DFT (r2SCAN) gives RbGdO2 (R-3m, #166) an energy above hull of 0.0 meV/atom, a cohesive energy of 5.48 eV/atom and a density of 6.44 g/cm³. DFT (r2SCAN) gives La2MgCu2 (P4/mbm) a resistivity at 300 K (a) of 81 μΩ cm and a resistivity at 300 K (c) of 76 μΩ cm. r²SCAN+rVV10 gives Sr3SnS4 (Pmm2, #25) a spontaneous polarisation of 13.4 μC/cm², a switching barrier upper bound of 6.4 meV/atom, a polar well depth upper bound of 6.4 meV/atom, an ideal switching field upper bound of 4.5 MV/cm and a non-polar reference's energy above the crystal of 6.4 meV/atom. DFT (r2SCAN) gives AuIr5S8 (F-43m) a vibrational free energy (50 K) of 42 meV/atom, a vibrational free energy (100 K) of 39 meV/atom, a vibrational free energy (200 K) of 24 meV/atom, a vibrational free energy (298 K) of -1 meV/atom, a vibrational free energy (600 K) of -118 meV/atom and a vibrational free energy (1000 K) of -331 meV/atom. DFT (r2SCAN) gives Sc3BO6 (Cmc21) (remark: signs depend on the cell's orientation) a piezoelectric stress coefficient (e15) of 0.04 C/m², a piezoelectric stress coefficient (e24) of -0.59 C/m², a piezoelectric stress coefficient (e31) of -0.62 C/m², a piezoelectric stress coefficient (e32) of -1.30 C/m² and a piezoelectric stress coefficient (e33) of -0.17 C/m². r²SCAN+SOC predicts that Ba2AgSbO6 (I4/m, #87) (remark: The undoped crystal's own electrons and holes change the coefficient by 10 μV/K or more up to 10¹⁸ per cm³ at 600 K and up to 10²⁰ at 900 K, and the second set's often at heavier doping and lower temperature too. Those values, of which some even have their sign reversed, hang on the gap, and on giving electrons and holes the same relaxation time. r2SCAN usually makes a gap too narrow. HSE06 gives these bands a gap of 1.86 eV) has a undoped carriers of each sign (600 K) of 1.6e+17 per cm³ and a undoped carriers of each sign (900 K) of 6.6e+18 per cm³. DFT (r2SCAN) gives TlCuHfS3 (Cmcm, #63) (absolute temperature 300 K) a frequency below which heat is carried (50%) of 80 cm-1 and a frequency below which heat is carried (90%) of 196 cm-1. DFT (r2SCAN) predicts that SnSi(PO4)2 (C2/m, #12) (remark: has imaginary modes) has an electronic permittivity of 3.33, a refractive index of 1.82, a birefringence of 0.037, a reflectance below the gap of 0.085, an electronic polarisability of 14.6 Å³ per formula unit and a highest polar longitudinal frequency of 1248 cm-1.